low quartz (SiO$_{2}$), hydrogen interstitial paired with an oxygen vacancy (H$_\text{i}$–V$_\text{O}$), net spin 1 μB at charge 0 and 0 μB at charge -1, in a metastable form at charge 0 by HSE (remark: one charge is never the lowest (negative U); one vibration describes it poorly; such barriers missed their lab check, and real ones can be far lower) → classical electron capture barrier at charge 0 from the configuration coordinate diagram 0.00 eV, Marcus activation energy for electron capture by the defect in charge state 0 0.01 eV